Q: What does PBEsol + Landauer transport give for the fcc Ir Σ3(111)[11̄0] symmetric tilt GB (coherent twin) with N solute (interstitial, 1.3 solute atoms/nm²) (remark: the same calculation in r2SCAN missed its lab check on pure metals' clean boundaries; may not be converged)?
A: The change in specific resistance relative to the clean grain boundary is 0.0758 fΩ m², the AR is 0.172 fΩ m², the average electron reflection coefficient is 24.8 % and the area-normalized Landauer conductance is 1.439 ×10¹⁵ S/m².